Calculated properties

HfO2 [P42/nmc] (-2.4% biaxial strain in the (100) plane) was studied in PET-MAD-S 1.6+D3(BJ) (machine-learned potential), where its total energy per atom referenced to zero strain equals 13.31 meV atom⁻¹ and its average in-plane normal stress (+ tensile, − compressive) equals -8.553 GPa. Ga₃Al₂N₄P [Cm, no. 8] ((010) in-plane biaxial strain of +1%) was studied in PBEsol, where its total energy per atom referenced to zero strain equals 2.656 meV atom⁻¹ and its average in-plane normal stress (+ tensile, − compressive) equals 3.404 GPa. Within PET-OMAD-S+D3(BJ) (machine-learned potential), ordered Mg₀.₅Zn₀.₅Te [P4̄m2, no. 115] ((001) in-plane biaxial strain of -2.25%, no out-of-plane cell relaxation) is found to have a total energy per atom referenced to zero strain of 9.365 meV atom⁻¹ and an average in-plane normal stress (+ tensile, − compressive) of -2.378 GPa. Within PET-OMAD-S (machine-learned potential), bcc lithium metal (+1.2% axial strain in the [001] direction) is found to have a total energy per atom referenced to zero strain of 0.032 meV atom⁻¹ and a uniaxial tensile stress (negative in compression) of 0.019 GPa. Within SevenNet-l3i5 (machine-learned potential), R-Nb2O5 [C2/m] (+1.8% shear strain between [010] and [001]) is found to have a total energy per atom referenced to zero strain of 0.640 meV atom⁻¹ and a τ_shear of 0.775 GPa. magnesium boron nitride (Mg₃BN₃) [P4/mmm, no. 123] (+2.4% [110]/[001] shear strain) was studied in r2SCAN, where its total energy per atom referenced to zero strain equals 0.548 meV atom⁻¹ and its τ_shear equals 0.709 GPa. Within PBEsol, Cd2Fe3Si [R-3m] (+2.4% biaxial strain in the (0001) plane, other dimensions held) (remark: doubtful) is found to have a total energy per atom referenced to zero strain of 15.10 meV atom⁻¹. Within GFN1-xTB (tight binding), AgCu2I4 [P-42m] (-1.2% biaxial strain in the (001) plane) is found to have a total energy per atom referenced to zero strain of 0.802 meV atom⁻¹ and an average in-plane normal stress (+ tensile, − compressive) of -0.354 GPa. Within r2SCAN, ordered Hf₀.₅Zr₀.₅O₂ [Pc, no. 7] ((001) in-plane biaxial strain of +0.5%) is found to have a total energy per atom referenced to zero strain of 0.796 meV atom⁻¹ and an average in-plane normal stress (+ tensile, − compressive) of 2.252 GPa. Ag2HgSnS2Se2 [Fmm2] (+2.4% biaxial strain in the (001) plane) was studied in r2SCAN, where its total energy per atom referenced to zero strain equals 3.755 meV atom⁻¹ and its average in-plane normal stress (+ tensile, − compressive) equals 0.934 GPa. Rb2AuCuSe2 [C2/m] (-1% uniaxial strain along [100]) was studied in PBEsol, where its total energy per atom referenced to zero strain equals 0.292 meV atom⁻¹ and its uniaxial tensile stress (negative in compression) equals -0.282 GPa. Ta₂AlC MAX phase ((112̄0) in-plane biaxial strain of -1%) was studied in PET-MAD-S 1.6 (machine-learned potential), where its total energy per atom referenced to zero strain equals 2.524 meV atom⁻¹ and its average in-plane normal stress (+ tensile, − compressive) equals -2.831 GPa. Within PBEsol+D3, B₂AsSb [P4̄m2, no. 115] (uniaxial strain ∥ [001]: -2.25%, transverse dimensions constant) is found to have a total energy per atom referenced to zero strain of 5.723 meV atom⁻¹ and a uniaxial tensile stress (negative in compression) of -5.269 GPa. SnSi₂Ge₃ [Cm, no. 8] ((001) in-plane biaxial strain of +2%, no out-of-plane cell relaxation) was studied in GFN1-xTB (tight binding), where its total energy per atom referenced to zero strain equals 9.848 meV atom⁻¹ and its average in-plane normal stress (+ tensile, − compressive) equals 3.057 GPa. Within SevenNet-l3i5 (machine-learned potential), L10 CoPt (uniaxial strain ∥ [001]: +2%, transverse dimensions constant) is found to have a total energy per atom referenced to zero strain of 5.026 meV atom⁻¹ and a uniaxial tensile stress (negative in compression) of 5.867 GPa. Within PET-OMAD-S (machine-learned potential), B₅N₃PAs [Imm2, no. 44] ((100) in-plane biaxial strain of +3%) is found to have a total energy per atom referenced to zero strain of 23.54 meV atom⁻¹ and an average in-plane normal stress (+ tensile, − compressive) of 14.78 GPa. Within SCAN, hexagonal tungsten disilicide (+1.6% axial strain in the [112̄0] direction) is found to have a total energy per atom referenced to zero strain of 4.035 meV atom⁻¹ and a uniaxial tensile stress (negative in compression) of 6.154 GPa. CNH6F [R3m] (+1.5% biaxial strain in the (0001) plane) was studied in r2SCAN+D3(BJ), where its total energy per atom referenced to zero strain equals 0.536 meV atom⁻¹ and its average in-plane normal stress (+ tensile, − compressive) equals 0.725 GPa. Cs₂Bi₂O₅ [P1, no. 1] (-0.75% axial strain in the [100] direction) was studied in PBEsol, where its total energy per atom referenced to zero strain equals 0.284 meV atom⁻¹ and its uniaxial tensile stress (negative in compression) equals -0.418 GPa. Within r2SCAN, BaSrAsI [R3m] (+0.8% biaxial strain in the (11-20) plane) is found to have a total energy per atom referenced to zero strain of 0.826 meV atom⁻¹ and an average in-plane normal stress (+ tensile, − compressive) of 0.418 GPa. Within PBEsol, tungsten triselenide (WSe₃) [Pm3̄m, no. 221] ((001) in-plane biaxial strain of +0.8%) (remark: doubtful) is found to have a total energy per atom referenced to zero strain of 1.606 meV atom⁻¹. Within PET-OMAD-S (machine-learned potential), LiCaRuGa3 [R3m] (-0.75% biaxial strain in the (0001) plane) is found to have a total energy per atom referenced to zero strain of 0.834 meV atom⁻¹ and an average in-plane normal stress (+ tensile, − compressive) of -1.033 GPa. CdZn₃Hg₂S₅Se [Cm, no. 8] ((001) in-plane biaxial strain of +2.4%) was studied in PET-MAD-S 1.6+D3(BJ) (machine-learned potential), where its total energy per atom referenced to zero strain equals 8.737 meV atom⁻¹ and its average in-plane normal stress (+ tensile, − compressive) equals 2.545 GPa. Sc3Ni2Zn [P4/mmm] (+2.4% biaxial strain in the (100) plane, other dimensions held) was studied in PET-OMat-S (machine-learned potential), where its total energy per atom referenced to zero strain equals 11.45 meV atom⁻¹ and its average in-plane normal stress (+ tensile, − compressive) equals 4.307 GPa. Within PBEsol, chalcopyrite ZnGeSb₂ ((001) in-plane biaxial strain of -1.5%) is found to have a total energy per atom referenced to zero strain of 3.117 meV atom⁻¹ and an average in-plane normal stress (+ tensile, − compressive) of -1.229 GPa. Within r2SCAN, ordered Ge₀.₂₅Si₀.₇₅ [Pmma, no. 51] (-1% axial strain in the [100] direction) is found to have a total energy per atom referenced to zero strain of 1.127 meV atom⁻¹ and a uniaxial tensile stress (negative in compression) of -1.707 GPa. Within PET-OMAD-S (machine-learned potential), Cu₂InAlS₄ [I4̄2m, no. 121] (-1.5% axial strain in the [001] direction) is found to have a total energy per atom referenced to zero strain of 0.580 meV atom⁻¹ and a uniaxial tensile stress (negative in compression) of -0.658 GPa. ordered MgSe₀.₅Te₀.₅ [R3̄m, no. 166] (+0.5% axial strain in the [11̄00] direction) was studied in LAK, where its total energy per atom referenced to zero strain equals 0.165 meV atom⁻¹ and its uniaxial tensile stress (negative in compression) equals 0.464 GPa. Within SG4, In2GaAsSb2 [P3m1] (+0.75% biaxial strain in the (0001) plane) is found to have a total energy per atom referenced to zero strain of 0.956 meV atom⁻¹ and an average in-plane normal stress (+ tensile, − compressive) of 0.712 GPa. CsIrTe₂ [R3̄m, no. 166] (+0.75% axial strain in the [0001] direction) was studied in PBEsol, where its total energy per atom referenced to zero strain equals 0.240 meV atom⁻¹ and its uniaxial tensile stress (negative in compression) equals 0.343 GPa. Within PBEsol, BaLuO₆I [P312, no. 149] ((0001) in-plane biaxial strain of +3%, no out-of-plane cell relaxation) (remark: doubtful: two programs disagree under PBEsol) is found to have a total energy per atom referenced to zero strain of 22.64 meV atom⁻¹. Zn₂Hg₂SeTe₃ [P3m1, no. 156] ((101̄0) in-plane biaxial strain of -2.4%) was studied in Stillinger-Weber (force field), where its total energy per atom referenced to zero strain equals 8.074 meV atom⁻¹ and its average in-plane normal stress (+ tensile, − compressive) equals -1.843 GPa.